Simulation summary

## copper aluminium ditelluride (CuAlTe2), nanosheet, +6% uniaxial strain in its plane, at right angles to a shortest lattice vector, other dimensions held
GGA-PBEsol results
avg. NN distance r_NN: 2.646 Å
out-of-plane distance between the outermost atoms: 3.337 Å
shortest Al–X distance (X in the first shell): 2.646 Å
longest center-to-vertex distance in the Al coordination polyhedron: 2.948 Å

## Al2SeS, nanosheet
GGA-PBE results
avg. NN distance r_NN: 2.402 Å
out-of-plane distance between the outermost atoms: 4.827 Å
lattice parameter a: 3.680 Å
average distance from the Al site to its 4 nearest neighbors: 2.450 Å

## zirconium(III) nitride (ZrN) (P6_3/mmc), on the lattice of NbN
GGA-PBEsol results
avg. NN distance r_NN: 2.193 Å
average distance from the Zr site to its 6 nearest neighbors: 2.193 Å

## CuGaW2O8 (copper gallium tungsten oxide) (C2/c), on the lattice of CuInW2O8
GGA-PBEsol results
avg. NN distance r_NN: 1.900 Å
average distance from the Ga site to its 6 nearest neighbors: 2.042 Å

## Ti3CN2 (C2/m), -3% biaxial strain in the (001) plane, other dimensions held
GGA-PBEsol results
avg. NN distance r_NN: 2.068 Å
shortest C–X distance (X in the first shell): 2.063 Å
longest center-to-vertex distance in the C coordination polyhedron: 2.085 Å

## arsenic (As), nanosheet
GGA-PBEsol results
avg. NN distance r_NN: 2.459 Å
out-of-plane distance between the outermost atoms: 2.399 Å
lattice parameter a: 3.699 Å
b-axis lattice constant: 4.445 Å
average distance from the As site to its 3 nearest neighbors: 2.488 Å

## Cu2InGaTe4 (copper indium gallium telluride) (I-4), +3% uniaxial strain along [001], other dimensions held
GGA-PBEsol results
avg. NN distance r_NN: 2.618 Å
shortest Te–X distance (X in the first shell): 2.571 Å
longest center-to-vertex distance in the Te coordination polyhedron: 2.822 Å

## Cd2MgSSe2 (Imm2), -3.6% biaxial strain in the (001) plane, other dimensions held
GGA-PBE results
avg. NN distance r_NN: 2.488 Å
shortest Se–X distance (X in the first shell): 2.528 Å
longest center-to-vertex distance in the Se coordination polyhedron: 2.609 Å

## Ba2Pd4PAs3 (P4mm), +2% biaxial strain in the (110) plane, other dimensions held
GGA-PBE results
avg. NN distance r_NN: 2.724 Å
shortest P–X distance (X in the first shell): 2.462 Å
longest center-to-vertex distance in the P coordination polyhedron: 2.510 Å

## ZrNbAg2 (Amm2), on the lattice of ZrNbCu2
r²SCAN results
avg. NN distance r_NN: 2.605 Å
average distance from the Ag site to its 11 nearest neighbors: 2.787 Å

## cubic KFeO2 (Fd-3m), on the lattice of KAlO2
GGA-PBEsol results
avg. NN distance r_NN: 2.139 Å
average distance from the Fe site to its 4 nearest neighbors: 1.741 Å

## Cs3AlO3 (cesium aluminum oxide) (P2_1/c), +4.5% shear strain between [100] and [010]
GGA-PBEsol results
avg. NN distance r_NN: 2.242 Å
shortest Al–X distance (X in the first shell): 1.758 Å
longest center-to-vertex distance in the Al coordination polyhedron: 1.844 Å